DFT results

With HSE06, we obtain for Pb3GeSe4 (space group P4/mmm) a conduction-band effective mass of 0.15 m_0.